Simulation summary

Compound & Symmetry & System & Method & Theoretical min. direct gap [eV] \\
\hline
SrAu$_2$SiSe$_4$ (100) surface & I222 & 16.4 Å thick film & r²SCAN & 1.483 \\
K$_2$Li$_2$SnTe$_4$ (110) surface & Fmm2 & 4.3 Å thick film & GGA-PBEsol & 1.594 \\
Ag2ZnSiO4 & I-4 & (100) surface, 4.9 Å film & HSE & 3.435 \\
MgZrTiO$_5$ & C2/m & - & HSEsol & 4.611 \\
GaAlAsSb (100) surface & Pmm2 & 18.8 Å thick film & HISS & 1.539 \\
Ag$_2$GeSbS$_4$ (110) surface & Pmn2$_1$ & 10.3 Å thick film & HISS & 2.685 \\
Mg8SiSn3 & - & (111) film, about 12 Å thick & HSE & 0.672 \\
PbZrF6 & Cmme & (110) surface, 12.5 Å film & HSE & 6.766 \\